Relaxed structures from a DFT study of an O vacancy near the interface of amorphous La2O3 on amorphous HfO2

They can include metastable forms and reference structures, such as a clean host or a free molecule. Learned potentials proposed many of the starting structures, and made any amorphous part.

A periodic cell (Hf40La36O133, charge +1, net moment 1 μB), relaxed in HSE06:
209
Lattice="11 0 0 0 11 0 0 0 24.8596" pbc="T T T"
La 1.976 9.169 0.111
La 1.19 4.671 0.301
O 4.43 6.157 0.304
Hf 9.664 7.116 0.349
O 8.288 2.176 0.371
O 0.579 7.383 0.866
La 7.582 10.53 0.902
O 0.731 10.836 0.899
La 4.393 1.937 1.101
O 0.32 3.009 1.513
La 7.601 4.348 1.477
O 8.858 8.51 1.467
O 5.912 8.587 1.57
O 9.513 5.62 1.718
O 2.883 8.553 2.07
O 6.017 0.591 2.274
O 3.77 3.754 2.4
La 4.026 5.958 2.834
La 0.771 0.77 2.998
O 6.373 5.715 3.056
O 3.256 0.796 3.201
La 4.564 9.761 3.221
La 0.779 7.946 3.302
La 7.709 7.689 3.42
O 9.514 0.173 3.483
O 8.15 3.476 3.551
La 10.634 4.249 3.678
O 1.578 5.868 3.732
La 7.57 1.246 4.013
O 9.739 7.829 4.494
O 6.593 9.36 4.51
O 1.079 9.977 4.495
O 0.99 2.564 4.565
La 3.47 2.747 4.552
O 4.257 4.941 5.035
O 3.871 8.217 5.027
La 6.57 4.528 5.248
O 5.783 2.27 5.288
La 9.865 10.057 5.68
O 7.316 6.644 5.844
O 10.084 4.358 5.859
O 8.417 0.84 6.19
La 2.645 10.498 6.208
La 2.619 6.405 6.324
La 5.691 8.275 6.513
La 9.601 6.523 6.635
O 0.669 7.559 6.612
O 2.812 1.943 6.777
La 0.479 2.654 6.929
O 5.089 10.493 7.133
O 0.557 10.883 7.174
La 6.575 1.256 7.426
O 1.685 4.524 7.692
O 9.136 8.762 7.71
O 3.018 8.802 7.827
O 6.43 3.591 7.929
O 4.295 5.859 7.912
La 3.891 3.51 8.264
La 0.653 8.887 8.524
O 9.543 5.716 8.914
O 5.88 8.151 9.103
La 4.319 10.028 9.352
O 7.421 0.221 9.543
O 0.287 2.455 9.454
La 7.518 4.913 9.471
O 4.471 1.399 9.564
La 7.997 8.952 9.68
La 0.64 4.998 9.882
La 3.993 6.692 9.973
O 1.717 7.141 10.004
O 2.06 10.4 10.037
La 9.725 0.855 10.255
O 2.871 4.019 10.372
O 10.236 9.608 10.396
La 2.106 1.506 10.731
O 5.926 4.097 11.123
La 6.128 1.785 11.288
O 3.923 8.614 11.558
O 7.863 5.966 11.687
La 1.35 8.867 11.771
O 8.39 1.256 12.131
O 0.097 1.32 12.248
O 4.462 5.916 12.305
O 7.705 9.589 12.317
O 3.84 1.686 12.372
O 0.907 4.642 12.411
O 10.81 7.133 12.359
La 3.174 3.968 12.768
Hf 6.418 5.165 12.819
La 9.723 3.19 12.993
La 8.695 7.697 13.087
O 2.057 10.726 13.235
Hf 4.262 7.714 13.315
O 7.275 3.353 13.37
O 2.256 7.461 13.54
Hf 8.071 0.013 13.632
O 6.052 0.804 13.583
O 6.261 7.21 13.655
Hf 0.743 6.176 13.806
Hf 3.892 0.392 13.996
O 9.882 9.895 14.136
Hf 0.455 0.549 14.19
O 5.227 4.379 14.448
O 4.416 9.45 14.409
O 9.602 1.51 14.566
O 1.297 2.302 14.622
O 10.588 4.571 14.726
O 7.914 5.855 14.82
O 2.392 5.026 14.866
Hf 6.311 2.491 14.952
O 10.323 7.249 15.019
O 4.211 2.002 15.073
O 7.662 8.974 15.431
O 4.471 7.058 15.451
O 7.501 0.781 15.666
Hf 6.569 7.136 15.736
O 2.705 10.885 15.894
Hf 1.138 3.726 15.988
O 8.074 3.323 16.078
Hf 4.139 4.899 16.107
Hf 9.724 8.936 16.076
O 10.988 0.01 16.213
Hf 9.396 5.468 16.154
Hf 3.949 9.111 16.399
O 5.115 0.018 16.469
Hf 9.283 1.447 16.718
O 5.465 3.043 16.859
O 2.926 3.435 16.858
O 0.408 5.663 16.882
O 8.699 7.21 17.048
Hf 6.828 10.261 17.027
Hf 3.782 1.535 17.168
O 10.695 2.906 17.166
O 5.938 5.585 17.188
O 2.234 8.38 17.185
O 5.755 8.46 17.191
O 8.823 10.425 17.432
O 3.352 6.04 17.622
Hf 1.458 10.348 17.573
O 10.856 8.94 17.752
Hf 7.113 3.675 17.872
O 1.867 1.382 18.043
O 8.76 4.899 18.044
O 7.879 1.819 18.212
Hf 1.44 6.598 18.304
O 3.496 10.317 18.256
O 1.43 4.502 18.999
Hf 4.835 6.249 18.966
O 6.25 10.298 18.979
O 10.105 1.051 19.058
O 4.635 1.685 19.137
Hf 0.582 2.624 19.166
Hf 8.893 6.52 19.207
O 8.485 8.5 19.246
Hf 9.854 10.008 19.331
O 6.848 6.517 19.619
O 0.925 10.327 19.583
O 10.866 6.942 19.651
O 4.46 4.553 19.833
O 7.04 3.429 19.874
Hf 4.478 10.789 19.942
O 2.723 6.632 20.076
O 4.788 7.927 20.094
Hf 6.686 8.618 20.157
O 9.951 3.273 20.318
Hf 8.438 1.854 20.357
O 1.725 2.609 20.844
Hf 5.268 2.843 20.794
Hf 2.439 4.67 20.823
O 8.509 10.76 20.796
O 3.16 9.641 21.148
O 9.07 5.855 21.29
O 10.353 9.104 21.253
O 5.746 9.957 21.402
O 0.651 5.195 21.51
Hf 1.236 9.937 21.485
O 6.716 1.682 21.641
O 4.13 1.052 21.653
O 7.571 7.941 21.809
Hf 10.83 7.01 21.943
Hf 3.618 7.642 21.852
O 3.736 3.496 22.028
Hf 10.114 4.026 22.276
O 6.121 4.233 22.32
O 9.091 2.188 22.419
O 1.548 8.113 22.434
Hf 7.362 5.939 22.512
Hf 8.588 9.556 22.542
O 3.005 5.835 22.578
O 1.103 0.429 22.701
O 5.389 6.68 22.703
Hf 2.49 2.008 22.819
Hf 5.007 10.71 23.124
O 0.642 3.111 23.377
O 8.401 4.389 23.422
O 9.715 8.068 23.376
Hf 7.266 2.564 23.5
Hf 4.512 4.763 23.624
O 10.618 5.733 23.666
O 4.113 8.818 23.651
O 6.699 9.432 23.835
O 9.083 10.719 23.985
O 3.384 0.585 24.131
O 6.069 0.978 24.206
O 3.076 3.389 24.379
O 7.427 6.62 24.457
La 10.482 1.418 24.585
Hf 5.689 7.739 24.652
O 5.861 3.621 24.787

A periodic cell (Hf40La36O133), relaxed in HSE06:
209
Lattice="11 0 0 0 11 0 0 0 24.8596" pbc="T T T"
La 1.968 9.163 0.108
La 1.19 4.666 0.316
O 4.432 6.158 0.297
Hf 9.654 7.108 0.349
O 8.288 2.175 0.368
O 0.571 7.376 0.862
La 7.586 10.534 0.916
O 0.725 10.833 0.892
La 4.375 1.942 1.103
O 0.313 3.003 1.502
La 7.581 4.349 1.498
O 8.852 8.504 1.462
O 5.902 8.594 1.565
O 9.506 5.609 1.713
O 2.877 8.547 2.056
O 6.002 0.603 2.258
O 3.726 3.775 2.377
La 4.016 5.977 2.839
La 0.743 0.782 2.99
O 6.352 5.72 3.037
O 3.239 0.814 3.175
La 4.546 9.771 3.213
La 0.752 7.956 3.297
O 9.481 0.184 3.448
La 7.681 7.697 3.432
O 8.135 3.481 3.562
La 10.606 4.26 3.692
O 1.552 5.879 3.729
La 7.533 1.248 4.024
La 3.447 2.766 4.541
O 9.722 7.849 4.481
O 6.577 9.402 4.483
O 1.063 9.988 4.473
O 0.962 2.57 4.557
O 4.236 4.942 5.027
O 3.873 8.205 4.987
O 5.752 2.283 5.271
La 6.543 4.538 5.299
La 9.845 10.071 5.673
O 7.289 6.694 5.78
O 10.06 4.389 5.86
O 8.397 0.857 6.184
La 2.63 10.546 6.194
La 2.579 6.43 6.304
La 5.665 8.305 6.509
O 0.627 7.583 6.605
La 9.557 6.551 6.651
O 2.795 1.976 6.763
La 0.462 2.676 6.939
O 5.075 10.543 7.097
O 0.537 10.905 7.153
La 6.58 1.298 7.454
O 1.67 4.549 7.673
O 9.101 8.797 7.67
O 6.403 3.672 7.84
O 2.986 8.87 7.776
O 4.242 5.93 7.864
La 3.888 3.552 8.241
La 0.639 8.913 8.515
O 9.574 5.791 8.927
O 5.819 8.241 9.06
La 4.321 10.079 9.322
O 0.36 2.425 9.415
O 7.353 0.168 9.547
O 4.486 1.45 9.526
La 7.631 4.777 9.529
La 7.99 8.939 9.667
La 0.65 5.024 9.881
La 4.044 6.718 9.948
O 1.748 7.166 9.989
O 2.058 10.407 10.034
La 9.705 0.914 10.216
O 2.884 4.047 10.351
O 10.208 9.615 10.367
La 2.104 1.518 10.71
O 5.899 4.097 11.135
La 6.164 1.765 11.273
O 3.939 8.628 11.562
O 7.966 5.816 11.781
La 1.364 8.858 11.75
O 8.395 1.181 12.142
O 0.095 1.353 12.229
O 4.469 5.927 12.299
O 7.676 9.518 12.336
O 3.833 1.679 12.37
O 0.939 4.651 12.401
O 10.834 7.13 12.353
La 3.196 3.976 12.723
Hf 6.411 5.127 12.819
La 9.654 3.205 12.95
La 8.71 7.646 13.084
O 2.039 10.703 13.242
Hf 4.275 7.716 13.307
O 7.247 3.301 13.37
O 2.274 7.455 13.536
O 6.04 0.768 13.587
Hf 8.048 10.956 13.626
O 6.274 7.18 13.652
Hf 0.765 6.163 13.794
Hf 3.875 0.382 13.978
Hf 0.422 0.555 14.144
O 9.874 9.88 14.128
O 4.425 9.448 14.418
O 5.229 4.358 14.455
O 9.594 1.513 14.561
O 1.33 2.259 14.63
O 10.599 4.559 14.712
O 2.404 5.009 14.859
O 7.923 5.837 14.857
Hf 6.305 2.445 14.957
O 10.335 7.239 15.016
O 4.218 1.968 15.084
O 4.481 7.049 15.45
O 7.672 8.948 15.445
O 7.502 0.748 15.667
Hf 6.569 7.116 15.733
O 2.733 10.867 15.915
Hf 1.146 3.698 15.959
O 8.073 3.285 16.074
Hf 4.139 4.883 16.102
Hf 9.74 8.931 16.069
Hf 9.427 5.467 16.156
O 10.997 10.994 16.193
Hf 3.962 9.104 16.406
O 5.135 0.003 16.509
Hf 9.286 1.439 16.69
O 5.466 3.024 16.865
O 2.926 3.422 16.856
O 0.431 5.652 16.877
Hf 6.845 10.237 17.04
O 8.745 7.205 17.067
Hf 3.786 1.517 17.17
O 10.704 2.894 17.159
O 5.944 5.569 17.19
O 2.243 8.369 17.182
O 5.765 8.437 17.205
O 8.84 10.424 17.435
O 3.362 6.03 17.622
Hf 1.464 10.339 17.564
O 10.867 8.938 17.75
Hf 7.123 3.658 17.861
O 1.869 1.369 18.047
O 8.765 4.889 18.036
O 7.901 1.809 18.214
Hf 1.451 6.591 18.3
O 3.497 10.3 18.273
O 1.437 4.5 19.004
Hf 4.846 6.242 18.96
O 6.262 10.289 18.991
O 10.121 1.043 19.094
O 4.638 1.676 19.143
Hf 0.586 2.621 19.16
Hf 8.903 6.518 19.194
O 8.488 8.498 19.249
Hf 9.864 10.002 19.333
O 6.858 6.511 19.623
O 10.872 6.937 19.646
O 0.936 10.307 19.581
O 4.466 4.55 19.834
O 7.043 3.42 19.866
Hf 4.486 10.781 19.945
O 2.729 6.63 20.076
O 4.795 7.92 20.093
Hf 6.692 8.61 20.164
O 9.954 3.277 20.316
Hf 8.448 1.849 20.356
O 1.728 2.605 20.841
Hf 5.275 2.838 20.791
Hf 2.444 4.668 20.821
O 8.511 10.752 20.801
O 3.168 9.636 21.155
O 9.077 5.855 21.29
O 10.357 9.099 21.255
O 5.748 9.947 21.411
O 0.657 5.194 21.51
Hf 1.241 9.931 21.484
O 6.722 1.681 21.641
O 4.135 1.047 21.656
Hf 3.625 7.638 21.849
O 7.578 7.937 21.815
Hf 10.831 7.006 21.944
O 3.74 3.492 22.024
Hf 10.119 4.025 22.274
O 6.122 4.232 22.317
O 9.098 2.185 22.419
O 1.552 8.107 22.432
Hf 7.365 5.935 22.507
Hf 8.589 9.555 22.549
O 3.009 5.832 22.576
O 1.103 0.427 22.693
O 5.392 6.68 22.697
Hf 2.49 2.007 22.815
Hf 5.007 10.707 23.129
O 0.646 3.109 23.375
O 8.402 4.387 23.414
O 9.721 8.069 23.379
Hf 7.268 2.563 23.503
Hf 4.513 4.762 23.622
O 10.619 5.729 23.664
O 4.114 8.815 23.653
O 6.703 9.432 23.838
O 9.081 10.719 23.991
O 3.381 0.584 24.13
O 6.068 0.978 24.204
O 3.075 3.389 24.371
O 7.429 6.618 24.452
La 10.48 1.419 24.579
Hf 5.692 7.74 24.651
O 5.86 3.62 24.784

A periodic cell (Hf40La36O133, charge -1, net moment 1 μB), relaxed in HSE06:
209
Lattice="11 0 0 0 11 0 0 0 24.8596" pbc="T T T"
La 1.929 9.23 0.056
O 4.428 6.177 0.31
Hf 9.589 7.119 0.309
O 8.26 2.207 0.374
La 1.144 4.766 0.485
O 0.494 7.485 0.808
La 7.581 10.55 0.92
O 0.701 10.883 0.882
La 4.4 1.956 1.105
O 0.279 2.982 1.539
La 7.508 4.362 1.524
O 8.808 8.513 1.45
O 5.881 8.6 1.557
O 9.471 5.596 1.653
O 2.828 8.61 2.011
O 5.985 0.595 2.259
O 4.019 3.735 2.461
La 4.026 5.996 2.852
La 0.742 0.767 2.996
O 1.474 5.664 2.99
O 6.36 5.766 3.06
O 3.224 0.8 3.245
La 0.747 7.888 3.194
La 4.527 9.768 3.177
O 9.457 0.212 3.443
La 7.694 7.702 3.426
O 8.094 3.483 3.578
La 10.538 4.185 3.645
La 7.483 1.235 4.057
O 9.77 7.779 4.434
O 1.04 9.926 4.425
O 6.636 9.471 4.453
O 0.966 2.555 4.556
La 3.447 2.789 4.564
O 3.95 8.118 4.876
O 4.143 5.003 5.072
O 5.74 2.331 5.311
La 6.496 4.575 5.343
La 9.837 10.051 5.632
O 10.115 4.402 5.847
O 7.303 6.73 5.763
La 2.606 10.602 6.12
O 8.379 0.827 6.19
La 5.736 8.417 6.437
La 2.707 6.54 6.523
O 0.647 7.504 6.624
La 9.573 6.527 6.665
O 2.784 1.98 6.782
La 0.475 2.719 6.959
O 5.057 10.618 7.018
O 0.534 10.886 7.09
La 6.606 1.354 7.495
O 9.129 8.783 7.631
O 2.985 8.872 7.627
O 1.732 4.566 7.719
O 6.48 3.733 7.805
O 4.329 5.88 7.982
La 3.891 3.534 8.289
La 0.63 8.938 8.487
O 9.642 5.763 8.949
O 5.805 8.356 8.919
La 4.313 10.122 9.231
O 0.346 2.379 9.373
O 4.534 1.463 9.486
O 7.297 0.167 9.564
La 7.699 4.751 9.569
La 7.975 8.935 9.657
La 0.733 5.075 9.928
La 4.3 6.738 10.038
O 1.88 7.168 9.955
O 2.083 10.384 9.979
La 9.674 0.929 10.218
O 10.22 9.618 10.322
O 2.858 3.891 10.397
La 2.058 1.505 10.72
O 5.919 4.092 11.133
La 6.141 1.728 11.293
O 4.006 8.623 11.595
La 1.442 8.82 11.712
O 8.37 1.145 12.145
O 0.08 1.369 12.204
O 8.309 5.321 12.177
O 10.888 7.143 12.33
O 7.694 9.463 12.325
O 3.826 1.621 12.359
O 1.005 4.687 12.417
O 4.438 5.886 12.353
La 3.202 3.922 12.77
Hf 6.429 5.063 12.848
La 9.519 3.288 12.94
La 8.721 7.546 13.004
O 2.012 10.681 13.233
Hf 4.308 7.682 13.337
O 7.133 3.167 13.375
O 6.005 0.672 13.603
O 2.3 7.468 13.562
Hf 8.027 10.9 13.609
O 6.319 7.119 13.654
Hf 0.796 6.169 13.799
Hf 3.848 0.341 13.976
Hf 0.38 0.576 14.09
O 9.859 9.879 14.121
O 4.423 9.421 14.449
O 5.235 4.348 14.48
O 9.586 1.53 14.56
O 1.363 2.238 14.621
O 10.62 4.563 14.717
O 2.414 5.006 14.879
Hf 6.272 2.355 14.986
O 7.909 5.787 14.955
O 10.326 7.235 15.001
O 4.196 1.943 15.076
O 4.513 7.032 15.467
O 7.667 8.935 15.457
O 7.505 0.707 15.663
Hf 6.595 7.1 15.755
Hf 1.147 3.676 15.941
O 2.748 10.849 15.926
Hf 9.739 8.937 16.044
O 8.053 3.228 16.073
Hf 4.148 4.871 16.12
O 10.997 -0.001 16.173
Hf 9.467 5.485 16.172
Hf 3.973 9.097 16.432
O 5.15 0.009 16.531
Hf 9.282 1.442 16.655
O 5.45 3.004 16.88
O 2.921 3.413 16.864
O 0.46 5.66 16.881
O 8.771 7.218 17.083
Hf 6.854 10.226 17.058
Hf 3.772 1.508 17.178
O 10.701 2.898 17.16
O 5.943 5.553 17.229
O 2.249 8.365 17.195
O 5.776 8.426 17.239
O 8.848 10.436 17.436
Hf 1.455 10.34 17.547
O 3.369 6.031 17.635
O 10.863 8.947 17.733
Hf 7.125 3.649 17.849
O 1.851 1.369 18.049
O 8.761 4.895 18.034
O 7.919 1.807 18.223
Hf 1.457 6.601 18.308
O 3.492 10.311 18.279
O 1.432 4.511 19.019
Hf 4.848 6.238 18.976
O 6.255 10.309 19.002
O 10.13 1.05 19.156
O 4.614 1.688 19.152
Hf 0.575 2.634 19.169
Hf 8.898 6.528 19.195
O 8.473 8.508 19.248
Hf 9.86 10.009 19.327
O 10.863 6.956 19.643
O 0.933 10.295 19.564
O 6.855 6.512 19.663
O 7.019 3.418 19.857
O 4.44 4.557 19.862
Hf 4.475 10.797 19.952
O 2.718 6.644 20.086
O 4.784 7.933 20.086
Hf 6.68 8.625 20.166
O 9.944 3.305 20.324
Hf 8.445 1.864 20.358
Hf 5.255 2.846 20.805
Hf 2.429 4.681 20.838
O 8.487 10.761 20.795
O 1.711 2.619 20.856
O 3.155 9.654 21.151
O 9.069 5.885 21.29
O 10.345 9.126 21.252
O 5.732 9.958 21.417
O 0.641 5.218 21.513
Hf 1.228 9.954 21.473
O 4.125 1.063 21.661
O 6.712 1.696 21.65
Hf 3.611 7.658 21.842
O 7.558 7.964 21.82
Hf 10.816 7.028 21.947
O 3.714 3.498 22.057
Hf 10.122 4.045 22.292
O 6.092 4.253 22.308
O 9.091 2.204 22.428
O 1.538 8.135 22.426
Hf 7.338 5.95 22.477
Hf 8.566 9.588 22.544
O 2.997 5.857 22.574
O 1.094 0.435 22.704
O 5.369 6.708 22.691
Hf 2.447 2.047 22.854
Hf 4.99 10.737 23.128
O 0.636 3.124 23.389
O 8.382 4.413 23.392
O 9.691 8.093 23.358
Hf 7.256 2.591 23.499
Hf 4.477 4.779 23.639
O 4.098 8.844 23.649
O 10.608 5.759 23.672
O 6.69 9.46 23.84
O 9.07 10.74 23.993
O 3.362 0.612 24.136
O 6.054 1.001 24.209
O 3.046 3.446 24.433
O 7.407 6.64 24.426
La 10.451 1.466 24.594
Hf 5.673 7.764 24.635
O 5.848 3.637 24.766

A periodic cell (Hf40La36O133, charge -2), relaxed in HSE06:
209
Lattice="11 0 0 0 11 0 0 0 24.8596" pbc="T T T"
La 1.921 9.229 0.061
O 4.43 6.181 0.314
Hf 9.587 7.121 0.315
O 8.257 2.209 0.374
La 1.148 4.774 0.503
O 0.486 7.493 0.83
La 7.583 10.559 0.925
O 0.703 10.892 0.875
La 4.394 1.962 1.112
O 8.79 8.517 1.44
O 0.276 2.981 1.538
La 7.497 4.363 1.533
O 5.872 8.603 1.559
O 9.46 5.597 1.655
O 2.827 8.616 2.01
O 5.978 0.599 2.253
O 4.032 3.74 2.468
La 4.035 6.009 2.872
La 0.734 0.77 2.992
O 1.475 5.641 2.961
O 6.36 5.772 3.055
O 3.22 0.811 3.238
La 0.768 7.875 3.227
La 4.522 9.775 3.174
O 9.444 0.223 3.42
La 7.693 7.703 3.423
O 8.093 3.482 3.58
La 10.526 4.176 3.65
La 7.469 1.235 4.062
O 9.771 7.78 4.416
O 6.643 9.489 4.437
O 1.037 9.928 4.41
O 0.958 2.551 4.555
La 3.439 2.803 4.572
O 3.965 8.092 4.84
O 4.141 5.01 5.083
O 5.726 2.338 5.3
La 6.493 4.574 5.376
La 9.828 10.056 5.629
O 7.304 6.741 5.749
O 10.106 4.4 5.845
La 2.595 10.63 6.112
O 8.366 0.819 6.182
La 5.737 8.437 6.42
La 2.723 6.545 6.573
O 0.654 7.496 6.585
La 9.577 6.529 6.665
O 2.779 1.992 6.786
La 0.473 2.73 6.981
O 5.043 10.629 6.984
O 0.522 10.898 7.067
La 6.593 1.35 7.508
O 9.143 8.777 7.609
O 2.975 8.893 7.589
O 1.741 4.575 7.727
O 6.5 3.731 7.78
O 4.355 5.864 8.01
La 3.89 3.532 8.325
La 0.62 8.933 8.474
O 9.669 5.765 8.94
O 5.807 8.396 8.868
La 4.288 10.127 9.22
O 4.569 1.45 9.449
O 0.318 2.329 9.353
O 7.324 0.181 9.55
La 7.709 4.78 9.56
La 7.972 8.902 9.666
O 1.83 7.199 9.916
La 0.757 5.128 9.954
O 2.07 10.381 9.959
La 4.495 6.733 10.069
La 9.651 0.903 10.216
O 10.216 9.58 10.319
O 2.818 3.823 10.401
La 2.021 1.496 10.735
O 5.836 4.058 11.11
La 6.164 1.727 11.292
O 4.012 8.618 11.583
La 1.443 8.798 11.691
O 8.379 1.113 12.164
O 0.077 1.351 12.2
O 3.818 1.593 12.347
O 8.372 5.242 12.253
O 10.888 7.128 12.319
O 7.671 9.459 12.323
O 1.028 4.689 12.417
O 4.387 5.886 12.364
La 3.218 3.903 12.768
Hf 6.421 5.084 12.766
La 9.488 3.272 12.932
La 8.682 7.502 12.935
O 2.006 10.666 13.237
O 7.095 3.149 13.338
Hf 4.306 7.681 13.332
O 5.995 0.659 13.612
O 2.295 7.48 13.567
Hf 8.011 10.872 13.615
O 6.305 7.111 13.688
Hf 0.8 6.167 13.792
Hf 3.844 0.337 13.969
Hf 0.371 0.562 14.082
O 9.857 9.882 14.124
O 5.236 4.363 14.468
O 4.421 9.419 14.453
O 9.594 1.533 14.574
O 1.371 2.22 14.617
O 10.629 4.563 14.72
O 2.416 5 14.878
Hf 6.269 2.361 14.966
O 7.923 5.804 14.989
O 10.348 7.237 15.012
O 4.192 1.942 15.07
O 4.497 7.036 15.481
O 7.668 8.934 15.475
O 7.499 0.702 15.668
Hf 6.588 7.096 15.753
Hf 1.146 3.664 15.925
O 2.751 10.847 15.936
Hf 9.745 8.932 16.037
O 8.043 3.215 16.059
Hf 4.148 4.87 16.107
Hf 9.489 5.508 16.17
O 0.002 10.994 16.174
Hf 3.975 9.091 16.432
O 5.15 0.005 16.543
Hf 9.283 1.439 16.642
O 5.447 3.006 16.876
O 2.918 3.411 16.862
O 0.479 5.654 16.892
O 8.811 7.233 17.108
Hf 6.858 10.224 17.058
Hf 3.774 1.511 17.172
O 10.709 2.889 17.165
O 5.943 5.552 17.235
O 2.249 8.362 17.201
O 5.774 8.423 17.25
O 8.852 10.445 17.446
Hf 1.458 10.339 17.548
O 3.372 6.026 17.644
O 10.865 8.957 17.739
Hf 7.13 3.65 17.833
O 8.761 4.9 18.024
O 1.856 1.367 18.06
O 7.936 1.817 18.228
Hf 1.465 6.604 18.31
O 3.493 10.303 18.29
O 1.437 4.512 19.032
Hf 4.856 6.238 18.972
O 6.258 10.311 19.009
O 10.139 1.052 19.191
O 4.615 1.691 19.154
Hf 0.579 2.636 19.169
Hf 8.904 6.533 19.188
O 8.476 8.513 19.262
Hf 9.863 10.013 19.329
O 0.939 10.292 19.569
O 6.862 6.516 19.667
O 10.866 6.959 19.651
O 7.014 3.422 19.849
O 4.44 4.565 19.871
Hf 4.477 10.8 19.951
O 2.716 6.649 20.098
O 4.787 7.931 20.088
Hf 6.681 8.628 20.169
O 9.944 3.317 20.327
Hf 8.448 1.871 20.355
Hf 5.256 2.85 20.801
Hf 2.43 4.684 20.843
O 8.484 10.766 20.802
O 1.713 2.622 20.863
O 3.158 9.657 21.16
O 9.072 5.891 21.297
O 10.346 9.131 21.259
O 5.731 9.959 21.422
O 0.644 5.223 21.522
Hf 1.23 9.957 21.476
O 6.715 1.704 21.649
O 4.125 1.067 21.664
Hf 3.611 7.659 21.842
O 7.557 7.969 21.828
Hf 10.814 7.033 21.95
O 3.717 3.5 22.062
Hf 10.123 4.052 22.295
O 6.093 4.258 22.31
O 9.092 2.21 22.432
O 1.538 8.138 22.432
Hf 7.339 5.954 22.477
Hf 8.565 9.593 22.546
O 2.997 5.861 22.583
O 1.094 0.441 22.704
O 5.368 6.712 22.693
Hf 2.447 2.051 22.856
Hf 4.986 10.739 23.13
O 0.637 3.129 23.39
O 8.382 4.418 23.394
O 9.692 8.099 23.365
Hf 7.255 2.597 23.499
Hf 4.478 4.784 23.642
O 10.61 5.766 23.681
O 4.096 8.846 23.656
O 6.688 9.465 23.845
O 9.069 10.746 23.995
O 3.359 0.616 24.138
O 6.052 1.006 24.206
O 3.045 3.452 24.438
O 7.404 6.643 24.427
La 10.449 1.474 24.592
Hf 5.671 7.768 24.637
O 5.846 3.64 24.767
